Relaxed structures from a DFT study of Na on Zn's site at the Zn core of the 30° Shockley partial in ZnSe (F-43m)

They can include metastable forms and reference structures, such as a clean host or a free molecule. Learned potentials proposed many of the starting structures, and made any amorphous part.

The defect in the dipole's cell (NaSe288Zn287, net moment 1 μB), relaxed in r2SCAN:
576
Lattice="21.4935 -19.6491 0.9503 20.2659 19.6491 -1.1305 0 0 16.0278" pbc="T T T"
Se 11.008 9.385 -0.538
Zn 27.238 10.251 -0.519
Se 27.234 12.684 -0.481
Se 15.691 6.115 -0.377
Zn 24.962 6.964 -0.409
Se 17.989 9.386 -0.376
Se 24.936 9.408 -0.426
Zn 13.334 10.184 -0.435
Zn 20.303 10.208 -0.373
Se 13.361 12.652 -0.43
Se 20.316 12.662 -0.352
Zn 15.687 13.467 -0.362
Zn 22.63 13.496 -0.383
Zn 22.726 3.679 -0.261
Se 22.663 6.128 -0.344
Zn 18.005 6.929 -0.342
Se 22.672 15.947 -0.312
Zn 18.076 16.761 -0.267
Se 20.432 2.852 -0.241
Zn 13.708 0.408 -0.057
Zn 20.594 0.405 -0.082
Zn 27.451 0.437 -0.123
Se 25.195 -0.427 -0.046
Se 16.152 -3.693 0.138
Zn 18.443 -2.869 0.079
Zn 25.419 -2.879 0.113
Se 27.865 -6.947 0.248
Se 30.191 -3.614 0.214
Se 13.914 -6.97 0.329
Zn 30.184 -6.101 0.318
Zn 11.545 -2.882 0.285
Zn 9.289 -6.17 0.534
Se 9.274 -3.746 0.6
Zn 32.541 -2.901 0.561
Se 37.239 -3.721 0.66
Zn 4.724 -2.856 0.757
Se 32.775 -0.416 0.839
Se 39.708 -0.428 0.812
Zn 37.422 0.411 0.846
Se 4.836 -0.403 0.893
Zn 9.399 0.328 0.994
Zn 2.557 0.432 0.969
Se 37.588 2.862 1.054
Zn 5.122 3.685 1.201
Zn 33.074 3.769 1.178
Zn 30.722 0.663 1.307
Se 33.061 6.195 1.263
Se 9.816 2.778 1.362
Se 30.743 3.03 1.435
Zn 7.518 6.91 1.401
Se 12.165 6.054 1.534
Zn 28.41 7.026 1.46
Se 28.403 9.454 1.475
Zn 26.082 13.498 1.537
Zn 12.178 3.556 1.581
Se 26.126 6.159 1.598
Zn 14.484 6.889 1.613
Se 14.496 9.36 1.575
Se 21.465 9.392 1.629
Zn 16.815 10.184 1.625
Zn 23.773 10.221 1.583
Se 16.842 12.647 1.64
Se 23.773 12.667 1.611
Se 16.951 2.85 1.725
Zn 26.166 3.718 1.658
Se 19.185 6.121 1.668
Zn 21.491 6.942 1.656
Zn 19.162 13.475 1.657
Se 19.218 15.932 1.726
Zn 21.54 16.775 1.705
Se 23.893 2.859 1.757
Zn 19.252 3.668 1.75
Se 21.762 -0.421 1.942
Se 28.698 -0.403 1.937
Zn 17.141 0.402 1.913
Zn 24.044 0.414 1.935
Se 14.865 -0.428 1.954
Se 24.261 -16.765 2.11
Zn 19.639 -15.948 2.132
Se 19.619 -3.685 2.092
Se 26.636 -3.671 2.142
Zn 14.972 -2.876 2.134
Zn 21.923 -2.873 2.082
Se 19.704 -13.495 2.208
Se 26.664 -13.501 2.229
Zn 22.024 -12.672 2.19
Se 22.043 -10.215 2.21
Zn 17.41 -9.397 2.246
Zn 24.364 -9.405 2.226
Se 17.379 -6.952 2.225
Se 24.354 -6.943 2.19
Zn 19.686 -6.136 2.176
Zn 26.676 -6.14 2.232
Zn 28.965 -2.876 2.177
Zn 15.113 -12.656 2.285
Se 29.021 -10.256 2.317
Se 15.101 -10.218 2.325
Se 31.352 -6.945 2.344
Zn 12.746 -6.147 2.334
Se 12.698 -3.72 2.286
Zn 31.339 -9.429 2.399
Zn 10.457 -9.401 2.478
Se 10.443 -6.972 2.525
Zn 33.689 -6.172 2.51
Se 33.735 -3.697 2.571
Zn 8.138 -2.874 2.615
Se 5.829 -3.715 2.743
Zn 36.087 -2.9 2.662
Se 36.242 -0.435 2.838
Zn 40.869 0.42 2.82
Zn 33.985 0.454 2.849
Se 8.242 -0.495 2.893
Zn 6.02 0.392 2.919
Se 1.396 -0.414 2.957
Zn 36.47 3.707 3.067
Se 6.274 2.847 3.207
Se 34.149 2.882 3.175
Zn 31.91 7.007 3.284
Zn 8.669 3.525 3.386
Se 8.675 6.041 3.408
Se 29.588 6.224 3.449
Zn 29.563 3.809 3.455
Zn 10.991 6.891 3.515
Se 11.004 9.375 3.466
Zn 27.235 10.25 3.49
Se 27.23 12.682 3.528
Se 13.425 2.809 3.626
Se 15.687 6.104 3.627
Zn 24.955 6.969 3.602
Se 17.988 9.38 3.63
Se 24.933 9.411 3.584
Zn 13.329 10.183 3.566
Zn 20.302 10.205 3.634
Se 13.357 12.655 3.568
Zn 15.687 13.463 3.641
Zn 22.63 13.492 3.624
Se 27.333 2.89 3.68
Zn 15.73 3.642 3.702
Zn 22.724 3.685 3.748
Se 22.66 6.131 3.666
Zn 18 6.923 3.662
Se 20.315 12.659 3.655
Se 22.671 15.944 3.696
Zn 18.078 16.76 3.736
Se 20.433 2.853 3.769
Se 11.41 -0.521 3.908
Se 18.31 -0.42 3.934
Se 25.249 -0.422 3.948
Zn 13.636 0.348 3.936
Zn 20.596 0.406 3.929
Zn 27.503 0.465 3.914
Se 20.778 -16.776 4.127
Zn 23.107 -15.944 4.114
Se 16.149 -3.69 4.144
Se 23.117 -3.681 4.099
Zn 18.442 -2.869 4.086
Zn 25.431 -2.88 4.125
Se 23.175 -13.487 4.191
Zn 18.56 -12.67 4.218
Zn 25.504 -12.677 4.224
Se 18.566 -10.22 4.245
Se 25.53 -10.212 4.236
Zn 20.881 -9.402 4.214
Se 20.86 -6.947 4.183
Zn 16.21 -6.134 4.229
Zn 23.175 -6.139 4.185
Se 30.203 -3.619 4.237
Se 16.244 -13.496 4.28
Zn 13.939 -9.403 4.336
Zn 27.859 -9.411 4.301
Se 13.911 -6.968 4.33
Se 27.864 -6.935 4.253
Zn 30.189 -6.116 4.329
Zn 11.55 -2.874 4.324
Se 11.625 -10.212 4.464
Zn 9.28 -6.158 4.547
Se 9.263 -3.739 4.61
Zn 32.559 -2.913 4.573
Se 37.238 -3.722 4.661
Zn 4.722 -2.862 4.768
Se 39.706 -0.427 4.812
Zn 37.421 0.413 4.849
Se 4.823 -0.408 4.906
Se 32.781 -0.421 4.85
Zn 2.551 0.434 4.969
Se 37.587 2.862 5.06
Zn 5.11 3.691 5.194
Zn 33.083 3.781 5.204
Se 33.064 6.201 5.276
Zn 30.754 0.666 5.391
Se 9.903 2.781 5.446
Zn 7.511 6.925 5.374
Se 30.751 3.031 5.463
Se 12.185 6.1 5.541
Zn 28.414 7.015 5.464
Se 28.404 9.444 5.478
Zn 26.086 13.507 5.543
Zn 12.211 3.628 5.587
Se 26.128 6.155 5.603
Zn 14.505 6.91 5.617
Se 14.502 9.376 5.578
Se 21.464 9.395 5.638
Zn 16.821 10.191 5.63
Zn 23.772 10.226 5.594
Se 16.844 12.652 5.645
Se 23.776 12.672 5.62
Se 16.943 2.85 5.728
Zn 26.164 3.718 5.678
Se 19.18 6.122 5.676
Zn 21.486 6.945 5.666
Zn 19.164 13.477 5.662
Se 19.219 15.934 5.73
Zn 21.54 16.777 5.711
Zn 10.298 0.321 5.822
Se 23.896 2.856 5.761
Zn 19.246 3.669 5.756
Se 21.781 -0.42 5.943
Zn 17.13 0.403 5.916
Zn 24.067 0.412 5.931
Se 14.852 -0.43 5.956
Se 28.718 -0.401 5.966
Se 24.254 -16.763 6.115
Zn 19.641 -15.946 6.138
Se 19.625 -3.683 6.097
Zn 14.978 -2.873 6.146
Zn 21.929 -2.871 6.09
Se 19.703 -13.494 6.215
Se 26.66 -13.496 6.227
Zn 22.025 -12.672 6.198
Se 22.043 -10.215 6.218
Zn 24.365 -9.405 6.236
Se 17.381 -6.95 6.23
Se 24.356 -6.942 6.198
Zn 19.688 -6.134 6.183
Zn 26.679 -6.144 6.246
Se 26.641 -3.671 6.156
Zn 28.968 -2.891 6.204
Zn 15.118 -12.651 6.296
Se 15.1 -10.215 6.331
Se 29.019 -10.246 6.314
Zn 17.411 -9.396 6.253
Zn 12.749 -6.166 6.346
Se 12.709 -3.738 6.3
Zn 31.342 -9.435 6.406
Se 31.355 -6.949 6.354
Zn 10.458 -9.412 6.484
Se 10.444 -6.983 6.526
Zn 33.694 -6.18 6.518
Se 33.743 -3.704 6.576
Zn 8.155 -2.871 6.644
Zn 36.096 -2.905 6.67
Se 5.841 -3.702 6.752
Se 36.257 -0.439 6.841
Zn 40.878 0.421 6.821
Se 8.211 -0.442 6.863
Zn 34.007 0.449 6.876
Zn 5.977 0.459 6.908
Se 1.403 -0.413 6.963
Zn 36.474 3.709 7.077
Se 6.28 2.892 7.202
Se 34.153 2.878 7.187
Zn 31.913 7.007 7.305
Zn 8.669 3.65 7.369
Se 8.667 6.118 7.401
Zn 29.563 3.82 7.498
Se 29.588 6.229 7.458
Zn 11.002 6.904 7.53
Se 11.008 9.386 7.478
Zn 27.235 10.251 7.491
Se 27.233 12.683 7.531
Se 13.444 2.839 7.633
Se 15.69 6.116 7.637
Zn 24.957 6.964 7.612
Se 17.987 9.387 7.639
Se 24.934 9.407 7.589
Zn 13.334 10.184 7.575
Zn 20.301 10.21 7.643
Se 13.361 12.652 7.575
Zn 15.689 13.463 7.65
Zn 22.628 13.496 7.632
Se 27.333 2.894 7.693
Zn 15.752 3.659 7.715
Se 22.66 6.129 7.67
Zn 18.004 6.93 7.673
Se 20.314 12.664 7.663
Se 22.67 15.948 7.703
Zn 18.08 16.759 7.743
Se 20.433 2.853 7.772
Zn 22.725 3.683 7.756
Se 18.309 -0.42 7.932
Zn 20.596 0.406 7.925
Zn 27.489 0.474 7.945
Se 11.461 -0.468 7.968
Se 25.247 -0.424 7.955
Zn 13.706 0.408 7.957
Se 20.779 -16.774 8.133
Zn 23.108 -15.944 8.124
Se 23.12 -3.68 8.108
Zn 18.444 -2.868 8.091
Zn 25.436 -2.883 8.145
Se 23.178 -13.487 8.198
Zn 18.559 -12.669 8.226
Zn 25.511 -12.682 8.233
Se 25.532 -10.216 8.244
Zn 20.88 -9.401 8.221
Se 20.861 -6.947 8.19
Zn 16.211 -6.138 8.235
Zn 23.175 -6.138 8.194
Se 16.152 -3.694 8.151
Se 16.243 -13.495 8.289
Se 18.565 -10.219 8.252
Zn 13.94 -9.408 8.348
Zn 27.864 -9.423 8.313
Se 13.914 -6.973 8.342
Se 27.867 -6.943 8.264
Zn 30.191 -6.123 8.342
Se 30.207 -3.625 8.25
Zn 11.544 -2.883 8.299
Se 11.624 -10.213 8.474
Zn 9.288 -6.171 8.547
Se 9.273 -3.747 8.614
Zn 32.565 -2.914 8.579
Se 37.244 -3.725 8.668
Zn 4.722 -2.856 8.772
Se 39.727 -0.429 8.811
Zn 37.451 0.421 8.845
Se 4.835 -0.402 8.907
Se 32.792 -0.429 8.851
Zn 9.398 0.327 9.01
Zn 2.556 0.432 8.982
Se 37.589 2.868 9.068
Zn 30.724 0.654 9.195
Zn 5.121 3.685 9.215
Zn 33.078 3.755 9.23
Se 33.06 6.184 9.288
Se 9.815 2.778 9.376
Zn 7.518 6.91 9.415
Se 30.74 3.011 9.49
Se 12.165 6.054 9.548
Zn 28.403 7.027 9.469
Se 28.402 9.454 9.481
Zn 12.177 3.556 9.596
Se 26.127 6.146 9.61
Zn 14.483 6.891 9.628
Se 14.494 9.363 9.588
Se 21.464 9.393 9.644
Zn 16.813 10.187 9.64
Zn 23.772 10.221 9.599
Se 23.771 12.667 9.625
Zn 26.081 13.498 9.55
Se 16.95 2.85 9.738
Zn 26.176 3.704 9.715
Se 19.184 6.121 9.682
Zn 21.49 6.943 9.674
Se 16.839 12.649 9.656
Zn 19.159 13.477 9.672
Se 19.214 15.934 9.742
Zn 21.536 16.776 9.72
Se 23.897 2.857 9.768
Zn 19.252 3.669 9.764
Se 21.766 -0.422 9.943
Zn 17.141 0.402 9.924
Zn 24.048 0.415 9.931
Se 14.866 -0.429 9.967
Se 28.719 -0.392 9.984
Se 24.26 -16.765 10.123
Zn 19.641 -15.945 10.145
Se 19.619 -3.686 10.103
Zn 14.972 -2.876 10.146
Zn 21.923 -2.874 10.095
Se 19.705 -13.493 10.22
Se 26.664 -13.501 10.242
Zn 22.026 -12.67 10.203
Se 22.044 -10.213 10.223
Zn 24.366 -9.403 10.242
Se 17.379 -6.953 10.238
Se 24.358 -6.941 10.205
Zn 19.685 -6.137 10.19
Se 26.648 -3.666 10.168
Zn 28.985 -2.888 10.231
Zn 15.111 -12.659 10.31
Se 29.02 -10.256 10.331
Se 15.1 -10.221 10.341
Zn 17.409 -9.399 10.261
Zn 12.746 -6.148 10.348
Zn 26.681 -6.138 10.255
Se 12.697 -3.721 10.299
Zn 31.338 -9.428 10.418
Se 31.352 -6.945 10.369
Zn 10.457 -9.402 10.492
Se 10.442 -6.973 10.537
Zn 33.694 -6.181 10.522
Se 33.75 -3.716 10.575
Zn 8.136 -2.873 10.629
Zn 36.093 -2.9 10.675
Se 5.828 -3.715 10.757
Se 36.307 -0.441 10.822
Zn 40.868 0.419 10.836
Se 8.24 -0.495 10.908
Zn 6.017 0.391 10.934
Se 1.396 -0.414 10.971
Zn 34.051 0.413 10.956
Zn 36.457 3.702 11.09
Se 6.273 2.847 11.221
Se 34.151 2.871 11.211
Zn 31.91 7.014 11.313
Zn 8.668 3.524 11.4
Se 8.675 6.04 11.421
Se 29.58 6.254 11.453
Zn 10.99 6.891 11.53
Se 11.004 9.374 11.482
Zn 27.236 10.249 11.501
Se 27.231 12.682 11.539
Se 13.425 2.809 11.64
Zn 29.582 3.853 11.614
Se 15.686 6.105 11.641
Zn 24.96 6.964 11.619
Se 17.986 9.382 11.645
Se 24.935 9.407 11.595
Zn 13.329 10.184 11.581
Zn 20.301 10.206 11.649
Se 13.355 12.653 11.586
Zn 22.628 13.493 11.639
Se 27.347 2.857 11.707
Zn 15.73 3.643 11.715
Se 22.662 6.127 11.678
Zn 18 6.924 11.678
Se 20.313 12.661 11.67
Zn 15.681 13.469 11.659
Se 22.668 15.945 11.711
Se 20.434 2.852 11.78
Zn 22.726 3.679 11.767
Zn 18.07 16.761 11.754
Se 11.412 -0.52 11.92
Se 18.309 -0.421 11.943
Zn 20.596 0.405 11.934
Se 25.193 -0.443 11.954
Zn 13.637 0.348 11.95
Se 20.777 -16.776 12.14
Zn 23.105 -15.945 12.128
Se 23.103 -3.692 12.112
Zn 18.441 -2.869 12.098
Zn 27.43 0.414 12.104
Se 23.175 -13.488 12.204
Zn 18.561 -12.672 12.233
Zn 25.505 -12.676 12.237
Se 25.532 -10.212 12.25
Zn 20.879 -9.405 12.228
Se 20.855 -6.952 12.196
Zn 16.21 -6.133 12.242
Zn 23.169 -6.147 12.2
Se 16.148 -3.689 12.156
Zn 25.419 -2.898 12.155
Na 30.498 0.618 12.234
Se 16.248 -13.498 12.297
Se 18.565 -10.222 12.259
Zn 27.862 -9.408 12.315
Se 13.912 -6.965 12.344
Se 27.871 -6.933 12.27
Se 30.228 -3.593 12.274
Zn 11.551 -2.873 12.337
Zn 13.94 -9.4 12.353
Zn 30.191 -6.08 12.35
Se 11.626 -10.204 12.477
Zn 9.28 -6.157 12.56
Se 9.263 -3.738 12.623
Zn 32.634 -2.858 12.593
Se 37.231 -3.718 12.684
Zn 4.72 -2.862 12.782
Se 39.711 -0.428 12.83
Se 32.878 -0.458 12.854
Se 4.819 -0.408 12.921
Zn 37.419 0.402 12.878
Zn 2.545 0.433 12.987
Se 37.588 2.856 13.075
Zn 5.108 3.69 13.208
Zn 33.012 3.792 13.234
Se 33.075 6.22 13.292
Zn 7.51 6.925 13.388
Se 9.904 2.781 13.46
Se 30.762 3.003 13.505
Zn 28.415 7.027 13.486
Se 28.403 9.455 13.492
Zn 12.212 3.628 13.601
Se 12.186 6.1 13.555
Se 26.132 6.149 13.613
Zn 14.506 6.911 13.632
Se 14.501 9.377 13.594
Se 21.466 9.394 13.65
Zn 16.82 10.194 13.645
Zn 23.775 10.225 13.605
Se 23.777 12.672 13.632
Zn 26.088 13.506 13.557
Se 16.945 2.85 13.741
Zn 26.177 3.704 13.699
Se 19.183 6.12 13.688
Zn 21.49 6.942 13.679
Se 16.842 12.655 13.661
Zn 19.162 13.479 13.678
Se 19.215 15.936 13.748
Zn 21.536 16.778 13.727
Zn 10.299 0.321 13.834
Se 23.897 2.852 13.774
Zn 19.248 3.667 13.769
Zn 17.133 0.402 13.929
Se 14.855 -0.429 13.97
Se 21.758 -0.426 13.956
Se 28.716 -0.377 14.039
Zn 24.041 0.405 13.953
Se 24.252 -16.764 14.129
Se 19.617 -3.686 14.111
Zn 21.92 -2.876 14.104
Zn 19.637 -15.951 14.153
Se 19.704 -13.498 14.229
Se 26.659 -13.497 14.241
Zn 22.024 -12.677 14.212
Se 22.04 -10.22 14.232
Zn 24.361 -9.413 14.25
Se 24.347 -6.955 14.212
Se 17.379 -6.949 14.243
Zn 19.686 -6.136 14.197
Se 26.619 -3.696 14.169
Zn 14.98 -2.872 14.16
Zn 28.915 -2.794 14.193
Zn 15.121 -12.645 14.312
Se 15.104 -10.208 14.346
Se 29.018 -10.247 14.328
Zn 17.413 -9.394 14.267
Zn 26.668 -6.153 14.26
Se 12.71 -3.735 14.313
Zn 31.339 -9.429 14.419
Se 31.352 -6.948 14.368
Zn 12.75 -6.163 14.36
Zn 10.458 -9.406 14.499
Se 10.444 -6.978 14.539
Zn 33.691 -6.182 14.54
Se 33.747 -3.721 14.614
Zn 8.156 -2.871 14.657
Zn 36.081 -2.889 14.693
Se 5.842 -3.703 14.765
Zn 33.963 0.442 14.84
Zn 40.867 0.418 14.846
Se 8.212 -0.441 14.875
Se 36.25 -0.43 14.872
Zn 5.977 0.459 14.921
Se 1.396 -0.413 14.983
Zn 36.461 3.702 15.089
Se 6.279 2.892 15.216
Se 34.155 2.877 15.191
Zn 31.9 7.013 15.305
Zn 8.668 3.65 15.382
Zn 29.577 3.82 15.433
Se 8.666 6.118 15.414
Se 29.578 6.243 15.48
Zn 11.002 6.904 15.543
Se 13.445 2.839 15.647
Se 27.336 2.888 15.709
Zn 15.754 3.658 15.729
Se 18.307 -0.42 15.95
Se 11.463 -0.467 15.981
Se 20.777 -16.777 16.15
Zn 23.106 -15.946 16.139
Se 23.106 -3.688 16.121
Se 23.178 -13.489 16.213
Zn 18.56 -12.671 16.24
Zn 25.51 -12.684 16.248
Zn 20.879 -9.404 16.234
Se 20.855 -6.951 16.204
Zn 16.212 -6.137 16.25
Zn 23.169 -6.143 16.206
Se 16.248 -13.498 16.302
Se 18.565 -10.221 16.266
Se 25.532 -10.219 16.259
Zn 27.863 -9.423 16.327
Zn 13.939 -9.405 16.36
Se 11.624 -10.204 16.489
